Computed values

C–F pair (neutral atoms, isolated), lowest electronic state found, classical scattering, repulsive part of the potential, vs. center-of-mass energy | scalar-relativistic ωB97M-V (remark: not checked against measurements) | σ_MT(E = 100 eV): 1.17 Å² | σ_MT(E = 300 eV): 0.660 Å² | σ_MT(E = 1000 eV): 0.258 Å² | σ_MT(E = 3000 eV): 0.0853 Å²
amorphous SiO2 with 4.1 OH per 100 Å² of surface, (1-ethyl-1,4-cyclohexadiene)(ethylbenzene)ruthenium adsorbed, surface cell area 1.45 nm², p = 10 Pa | transition-state theory on HSE06-D3(BJ)//r2SCAN+rVV10 (remark: not checked against measurements; one patch of a glass that a learned potential made; the reference surface relaxed to a lower form; the slab has a lower form) | log10 of the equilibrium fractional coverage of the molecular (non-dissociated) precursor state at 250 °C, ignoring its reactions: -3.0
CH3C(C)CHC(CH2)CH2* + O* → CH3C(C)CC(CH2)CH2* + OH* on Ru(10-15) | harmonic transition-state theory on rev-vdW-DF2 (remark: this method missed its lab check on barriers) | log10 of the forward rate constant in site⁻¹ s⁻¹ at 200 °C and unit coverages: -1.8 | log10 of the forward rate constant in site⁻¹ s⁻¹ at 300 °C and unit coverages: 0.9 | log10 of the forward rate constant in site⁻¹ s⁻¹ at 400 °C and unit coverages: 2.8 | log10 of the reverse rate coefficient in s⁻¹ per surface site at 300 °C, for unit coverages of the reacting species: 3.7
surface-bound Mo(NH3)Br3 on (001)-oriented, Mo/N-terminated beta-phase Mo2N | rev-vdW-DF2 (remark: this method missed its lab check; some starts fell apart, so it may be short-lived) | E_f (vs. Mo(s), HBr(g), NH3(g), H2(g)): -5.55 eV
[Co(C2H3N3)(OH)(H2O)4]2+ cation in aqueous media, octahedral, singlet, ligand bound by 1 ring N, protonated at ring N; ligand, in any protonation state: 1,2,4-triazole | B3LYP-D4/C-PCM with no outer waters | bond distance d(O–H) for the H with the most positive atomic charge: 0.975 Å | ZPE: 473.9 kJ mol⁻¹ | coordination number of cobalt: 6
CH2CHC(O)CHCCC adsorbed on Ir(211) | r2SCAN+rVV10//rev-vdW-DF2 (remark: the same calculation in rev-vdW-DF2 missed its lab check) | formation energy (gas-phase references: CH4, H2O, H2): 7.68 eV
zinc-blende Ge0.5Si0.5, substitutional silver on the germanium site (Ag_Ge) | hybrid DFT (HSE06) (remark: a charge may not be stable) | lowest value of q among the stable charge states: -2 e
amorphous In-Ga-Zn oxide (In:Ga:Zn = 2:1:2), O atom (neighbours Zn at 1.98 Å (which has 4 O), Zn at 2.07 Å (4 O), In at 2.16 Å (6 O), In at 2.18 Å (6 O); 2.74 Å from the defect) at an O vacancy holding one H (charge +1; as H on metal; the missing O was bonded to 2 Ga and 1 Zn; nearest metals Ga at 1.8 Å, Zn at 2.1 Å, Ga at 2.3 Å, Zn at 2.9 Å and In at 3.2 Å) | HSE06 ΔSCF on r2SCAN geometries (remark: not checked against measurements; a learned potential made the glass; without the cell's charged background, about 0.2 eV higher per unit of positive charge) | O 1s core-level shift (CLS) from the mean O binding energy in the pristine film: -0.27 eV
amorphous Ga-Zn oxide (Ga:Zn = 1:5), 12 Ga atoms, defect-free, quenched sample 1 | DFT (r2SCAN) (remark: not checked against measurements; a learned potential made the glass) | standard deviation of per-atom Ga 1s binding-energy shifts in the initial-state approximation: 0.29 eV | lowest Ga 1s core-electron binding energy (CEBE) shift from the site average in the initial-state picture: -0.53 eV | maximum ΔE_B(Ga 1s) (initial-state, relative to the atoms' mean): 0.54 eV
Si(111) with H termination away from the reaction site, reaction Ga(CH3)3(g) → Ga(CH3)2* + CH3* (dissociative adsorption) at two neighbouring top atoms (bare Si and bare Si), slab model with a 1.15 nm² lateral cell | r2SCAN+rVV10 | new Ga-Si bond length in the product: 2.41 Å | new C-Si bond length in the product: 1.89 Å
C (space group Fd-3m), Al on C's site | DD-RSH-CAM | shortest Al–C bond length, q = +1: 1.78 Å | Al off-site displacement, q = +1: 0.01 Å | shortest Al–C bond length, q = 0: 1.76 Å | Al off-site displacement, q = 0: 0.02 Å
gaseous WI, name: tungsten monoiodide | ωB97M-V without VV10//ωB97X-D3(BJ) | dipole moment: 3.42 D
magnesium-doped HfO2 in the polar Pca2_1 phase, Mg on 3.12% of cation sites with compensating V_O on 1.56% of O sites, film orientation (111), biaxial strain +1%, one Hf31MgO63 SQS, switching path: uniform, polar ↔ spacer layer swap | DFT (r2SCAN) (remark: the same calculation in r2SCAN+rVV10 missed its lab check; another path to the same state is lower; real films switch at far lower fields) | intrinsic E_c from the steepest slope of the path (forward): 12.4 MV/cm | E_c (intrinsic, max. path slope, backward): 9.6 MV/cm
CO(ads) on CoAl(110), mixed Al–Co termination, slab area 0.91 × 10⁻¹⁴ cm² per cell | r2SCAN+rVV10//rev-vdW-DF2 (remark: not checked against measurements; at best metastable in rev-vdW-DF2; a forced packing, past saturation; the slab's lower magnetic state isn't used) | average adsorption energy per adsorbate at a coverage of 15.4 nm⁻² (negative if bound): -1.17 eV
the aqueous cleavage of the Ge-Si bond of GeH(GeH3)(SiH3)-SiH3 (a cluster model of SiGe) by water, 3 further explicit waters, in pure water, direct path with no adduct | LC-ωPBE-D3(BJ)/SMD//B3LYP-D4 (remark: this method missed its lab check) | ΔG of the reactant complex vs. separated reactants (25 °C): 16.9 kJ mol⁻¹ | relative Gibbs free energy of TS1 (Ge-O bond making, Ge-Si bond breaking, 25 °C, separated reactants = 0): 209.2 kJ mol⁻¹ | intermediate free energy referenced to the free reactants (bond broken, entering group bonded to the centre, 25 °C): 200.9 kJ mol⁻¹ | ΔG of the product complex vs. separated reactants (25 °C): 36.4 kJ mol⁻¹
otherwise hydrogen-covered 4H-SiC(0001), reaction C2H4(g) → C2H4* (addition to dangling bonds; one C atom bonds to each site) at two neighbouring top atoms (bare Si and bare Si), slab model with a 0.98 nm² lateral cell | HSE06-D3(BJ)//r2SCAN+rVV10 (remark: not checked against measurements; its electronic state is in doubt) | reaction energy relative to the separated reactants: -4.16 eV
the aqueous cleavage of the Si-O bond of Si(OH)F2-OSiH3 (a cluster model of SiO2) by water (helped by H3PO4), 3 further explicit waters, etchant at 1 mol/L, associative path | ωB97M-V/SMD//B3LYP-D4 (remark: this method missed its lab check) | ΔG of the reactant complex vs. separated reactants (25 °C): 12.6 kJ mol⁻¹ | ΔG of TS1 for Si-O bond formation at 25 °C with respect to the separate reactants: 38.6 kJ mol⁻¹ | free-energy difference at 25 °C (first intermediate, an adduct, minus separated reactants): 33.8 kJ mol⁻¹ | G_rel of the 2nd TS (H transfer, 25 °C, reference: reactants at infinite separation): 40.6 kJ mol⁻¹ | G(INT2, adduct) − G(separated reactants) at 25 °C: 39.3 kJ mol⁻¹ | ΔG(INT3, adduct) vs. separated reactants at 25 °C: 40.1 kJ mol⁻¹
wurtzite ZnO (space group P6_3mc), defect pair of substitutional sodium on the zinc site and an interstitial hydrogen atom (Na_Zn–H_i), charge 0, Cs symmetry, local vibrational mode: the 3rd highest of 4, a bend or wag of H across its bond to O | RPBE at r2SCAN's lattice | harmonic vibrational wavenumber: 819 cm^-1
wurtzite AlN:B with 25% cation substitution and B columns running along the c axis, monodomain state, Al36B12N48 cell at its equilibrium lattice parameters | DFT (PBEsol) (remark: not checked against measurements) | stiffness matrix element C11: 431 GPa | stiffness matrix element C12: 153 GPa | stiffness matrix element C13: 127 GPa | stiffness matrix element C33: 366 GPa | stiffness matrix element C44: 136 GPa
non-crystalline In–Ga–Zn oxide with [In]:[Ga]:[Zn] = 5:1:3, In atom (neighbours O at 2.07, 2.08, 2.12 and 2.15 Å; nearest metal Zn at 3.04 Å; 2.39 Å from the defect) at an O vacancy (charge +2; the missing O was bonded to 2 In and 1 Zn; nearest metals Zn at 2.0 Å, In at 2.4 Å, In at 2.5 Å, In at 3.4 Å and In at 3.5 Å) | HSE06 ΔSCF on r2SCAN geometries (remark: not checked against measurements; a learned potential made the glass; without the cell's charged background, about 0.2 eV higher per unit of positive charge) | In 3d core-level shift (CLS) from the mean In binding energy in the pristine film: 0.84 eV
wurtzite AlN (space group P6_3mc), substitutional phosphorus on the aluminum site (P_Al), electrically neutral | r2SCAN + T-matrix (remark: not checked against measurements) | resonance frequency for phonon scattering: 4.1 THz
non-crystalline In–Ga–Zn oxide with [In]:[Ga]:[Zn] = 2:1:1, O atom (bonded to 1 In and 2 Ga at 1.84 to 2.15 Å), no defects, quench #6 | r2SCAN with semicore states (remark: such values missed their lab check; a learned potential made the glass) | electric quadrupole coupling constant C_Q of the O-17 nucleus: 5.00 MHz
reaction Mo(N(CH3)2)4* → Mo(N(CH3)2)3* + N(CH3)2* on Si-terminated tetragonal MoSi2(112) | harmonic transition-state theory on optB88-vdW//rev-vdW-DF2 (remark: the same calculation in rev-vdW-DF2 missed its lab check on barriers; the path may rise further; the barrier may be too low, as DFT didn't follow the whole path; only an estimate, as no saddle converged) | log10 of the rate constant of the forward reaction in s⁻¹ at 200 °C: 7.6 | log10 of the rate constant of the forward reaction in s⁻¹ at 300 °C: 8.4 | log10 of the rate constant of the forward reaction in s⁻¹ at 400 °C: 9.0 | log10 of the reverse rate coefficient in s⁻¹ per surface site at 300 °C, for unit coverages of the reacting species: -21.3 | log10 of the reactive uptake coefficient per gas-surface collision at T = 300 °C: 0.0
an O vacancy holding one H in amorphous Ga2O3 | DD-PBE0 (remark: a learned potential made the glass; not checked against measurements) | σ over sites of the H insertion energy per atom, from H2 gas into the vacancy, empty charge state 0, filled charge state +1, E_F = CBM: 0.35 eV | σ over sites of the H insertion energy per atom, from H2 gas into the vacancy, empty charge state +2, filled charge state +1, E_F = CBM: 0.49 eV
the reaction CO* → C* + O* on Si-terminated CoSi2(111) precovered with 3.6 CO per nm², 1.12 nm² cell | RPBE//rev-vdW-DF2 | activation energy from the adsorbed reactant: 2.42 eV | reverse barrier referenced to the products adsorbed separately: 0.49 eV | transition-state energy relative to the gas-phase reactant: 1.88 eV | change in transition-state energy from the clean surface, with both energies relative to the gas: 0.50 eV
the gas-phase reaction Hf(NMe2)3(StBu) → Hf(NMe2)3(SH) + Me2C=CH2 | PBE0-D3(BJ) | magnitude of the imaginary frequency at the transition state: 955 cm^-1 | r‡(C···H), breaking: 1.193 Å | r‡(S···C), breaking: 2.918 Å | d_TS(S-H), forming bond: 1.986 Å
bare RuAl(110), Si atom (bonded to 2 H and 2 Cl) of intact adsorbed SiH2Cl2, coverage 1.00 per nm² | RPBE ΔSCF on r2SCAN+rVV10 geometries (remark: its lab check passed, but had no case like this; at best metastable, as a reacted form is lower) | binding energy E_b of the silicon 2p3/2 level with respect to the Fermi energy after calibration to one experimental line: 102.29 eV
w-GaN:(Be,O) with Be substituting 2.08% of cations and O substituting 2.08% of anions, fully relaxed, single Ga47BeN47O SQS, single domain | DFT (r2SCAN) (remark: the same calculation in r2SCAN+rVV10 missed its lab check) | piezoelectric strain coefficient d33: 2.5 pm/V | piezoelectric strain coefficient d31: -1.2 pm/V | piezoelectric strain coefficient d15: -2.6 pm/V | d33,f of a substrate-clamped film along the c axis: 1.90 pm/V
amorphous InGaZn4O7 layer capped with amorphous Al2O3, IF1 | DFT (r2SCAN) (remark: one small model of the interface; the same calculation in HSE06 missed its lab check) | ΔE_V, E_V(a-InGaZn4O7) − E_V(a-Al2O3): -0.10 eV | conduction-band discontinuity ΔE_c, amorphous Al2O3 minus amorphous InGaZn4O7: 3.15 eV
Ti_ads on Si-terminated C49-TiSi2(010), most stable termination, unreconstructed | DFT (r2SCAN) (remark: not checked against measurements; its lowest form is Si vacancy plus Ti on Si's site plus 2 × Si adatom; a lower path may exist; this ideal face wouldn't be stable in equilibrium) | hTST prefactor for jumps across [100]: 40 THz | magnitude of the imaginary frequency at the saddle point, across [100]: 2.1 THz
reaction Mo(CH2CHCH2)Cp(CO)* → Mo(CH2CHCH2)(CO)* + (Cp)* on Mo(321) | rev-vdW-DF2 (remark: the saddle is mainly another motion than the bond's breaking) | d(Mo–C) at the transition state for the bond being cleaved: 2.81 Å | ν‡ (magnitude of the imaginary frequency, fixed slab): 82 cm^-1 | net atomic Bader charges summed over the adsorbate in the transition state: -2.79 e | ΔZPE‡ (forward): -0.02 eV
cleavage of the Pt(PF3)–PF3 bond in gas-phase Pt(PF3)2 | PBE0-D3(BJ)//ωB97X-D3(BJ) (remark: not checked against measurements) | 0 K bond dissociation energy: 1.97 eV